Computed values

PBE run on rock-salt SnSb (Fm-3m) finished: formation energy from the elements = 0.0 eV per atom